Simulation summary

When LaPd₆Pt₆ (space group Immm, No. 71) is calculated with r2SCAN meta-GGA, the plasma frequency is 3.59 eV, the rms Fermi velocity is 2.63 ×10⁵ m/s, the resistivity times mean free path is 11.4 ×10⁻¹⁶ Ω m², the lowest plasma frequency is 3.26 eV, the highest plasma frequency is 4.08 eV and the resistivity times mean free path along best axis is 9.75 ×10⁻¹⁶ Ω m².
When CsInPuSe3 (space group P21/m) is calculated with r2SCAN+rVV10, the plasma frequency is 1.11 eV, the rms Fermi velocity is 1.95 ×10⁵ m/s, the resistivity times mean free path is 125 ×10⁻¹⁶ Ω m², the lowest plasma frequency is 0.13 eV, the highest plasma frequency is 1.88 eV and the resistivity times mean free path along best axis is 45.8 ×10⁻¹⁶ Ω m².
We ran r2SCAN meta-GGA on YNiIrGe₂ (space group P4/nmm, No. 129) and found that its plasma frequency is 4.14 eV, its rms Fermi velocity is 5.72 ×10⁵ m/s, its resistivity times mean free path is 17.0 ×10⁻¹⁶ Ω m², its lowest plasma frequency is 2.69 eV, its highest plasma frequency is 4.70 eV and its resistivity times mean free path along best axis is 13.3 ×10⁻¹⁶ Ω m².
We ran r2SCAN meta-GGA on Zr₆Al₂P (space group P-62m, No. 189) and found that its plasma frequency is 2.91 eV, its rms Fermi velocity is 2.91 ×10⁵ m/s, its resistivity times mean free path is 18.3 ×10⁻¹⁶ Ω m², its lowest plasma frequency is 2.02 eV, its highest plasma frequency is 4.14 eV and its resistivity times mean free path along best axis is 9.83 ×10⁻¹⁶ Ω m².
We ran r2SCAN meta-GGA on Zr₆AlTe₂ (space group P-62m, No. 189) and found that its plasma frequency is 1.96 eV, its rms Fermi velocity is 2.09 ×10⁵ m/s, its resistivity times mean free path is 29.5 ×10⁻¹⁶ Ω m², its lowest plasma frequency is 1.73 eV, its highest plasma frequency is 2.07 eV and its resistivity times mean free path along best axis is 26.9 ×10⁻¹⁶ Ω m².
When MgVPt₆ (space group P4/mmm, No. 123) is calculated with r2SCAN meta-GGA, the plasma frequency is 4.04 eV, the rms Fermi velocity is 3.39 ×10⁵ m/s, the resistivity times mean free path is 11.0 ×10⁻¹⁶ Ω m², the lowest plasma frequency is 3.06 eV, the highest plasma frequency is 4.46 eV and the resistivity times mean free path along best axis is 9.25 ×10⁻¹⁶ Ω m².
We ran r2SCAN meta-GGA on YPtSi (space group P-6m2) and found that its plasma frequency is 5.32 eV, its rms Fermi velocity is 5.68 ×10⁵ m/s, its resistivity times mean free path is 10.7 ×10⁻¹⁶ Ω m², its lowest plasma frequency is 4.52 eV, its highest plasma frequency is 5.68 eV and its resistivity times mean free path along best axis is 10.4 ×10⁻¹⁶ Ω m².
We ran r2SCAN meta-GGA on ZrTaN (space group P4/nmm) and found that its plasma frequency is 5.34 eV, its rms Fermi velocity is 6.13 ×10⁵ m/s, its resistivity times mean free path is 11.7 ×10⁻¹⁶ Ω m², its lowest plasma frequency is 4.57 eV, its highest plasma frequency is 5.69 eV and its resistivity times mean free path along best axis is 10.5 ×10⁻¹⁶ Ω m².
When Sc₈MnZn₂ (space group C2/m, No. 12) is calculated with r2SCAN meta-GGA, the plasma frequency is 1.21 eV, the rms Fermi velocity is 1.38 ×10⁵ m/s, the resistivity times mean free path is 48.8 ×10⁻¹⁶ Ω m², the lowest plasma frequency is 1.06 eV, the highest plasma frequency is 1.33 eV and the resistivity times mean free path along best axis is 40.0 ×10⁻¹⁶ Ω m².
We ran r2SCAN meta-GGA on BaAu2In2 (space group C2/m) and found that its plasma frequency is 4.75 eV, its rms Fermi velocity is 6.71 ×10⁵ m/s, its resistivity times mean free path is 17.0 ×10⁻¹⁶ Ω m², its lowest plasma frequency is 4.37 eV, its highest plasma frequency is 4.97 eV and its resistivity times mean free path along best axis is 15.6 ×10⁻¹⁶ Ω m².
We ran r2SCAN meta-GGA on Sr₂ReO₃N (space group Cmcm, No. 63) and found that its plasma frequency is 2.99 eV, its rms Fermi velocity is 4.16 ×10⁵ m/s, its resistivity times mean free path is 27.8 ×10⁻¹⁶ Ω m², its lowest plasma frequency is 0.73 eV, its highest plasma frequency is 4.44 eV and its resistivity times mean free path along best axis is 14.4 ×10⁻¹⁶ Ω m².
When K₂Zn₃AlF₁₂ (space group R-3m, No. 166) is calculated with r2SCAN meta-GGA, the plasma frequency is 0.59 eV, the rms Fermi velocity is 1.41 ×10⁵ m/s, the resistivity times mean free path is 211 ×10⁻¹⁶ Ω m², the lowest plasma frequency is 0.09 eV, the highest plasma frequency is 0.72 eV and the resistivity times mean free path along best axis is 142 ×10⁻¹⁶ Ω m².
We ran r2SCAN+rVV10 on NbI₅Br (space group Cm, No. 8) and found that its plasma frequency is 2.36 eV, its rms Fermi velocity is 10.8 ×10⁵ m/s, its resistivity times mean free path is 94.5 ×10⁻¹⁶ Ω m², its lowest plasma frequency is 0.05 eV, its highest plasma frequency is 4.09 eV and its resistivity times mean free path along best axis is 31.6 ×10⁻¹⁶ Ω m².
We ran r2SCAN meta-GGA on rubidium sesquioxide (Rb₄(O₂)₃) (space group P1, No. 1) and found that its plasma frequency is 0.39 eV, its rms Fermi velocity is 0.41 ×10⁵ m/s, its resistivity times mean free path is 138 ×10⁻¹⁶ Ω m², its lowest plasma frequency is 0.32 eV, its highest plasma frequency is 0.48 eV and its resistivity times mean free path along best axis is 93.0 ×10⁻¹⁶ Ω m².
We ran r2SCAN meta-GGA on BaMg₃Ir (space group Pm-3m, No. 221) and found that its plasma frequency is 4.36 eV, its rms Fermi velocity is 6.09 ×10⁵ m/s and its resistivity times mean free path is 17.3 ×10⁻¹⁶ Ω m².
When PdV₄S₈ (space group P6₃/mmc, No. 194) is calculated with r2SCAN meta-GGA, the plasma frequency is 1.68 eV, the rms Fermi velocity is 1.98 ×10⁵ m/s, the resistivity times mean free path is 36.7 ×10⁻¹⁶ Ω m², the lowest plasma frequency is 1.27 eV, the highest plasma frequency is 2.28 eV and the resistivity times mean free path along best axis is 22.5 ×10⁻¹⁶ Ω m².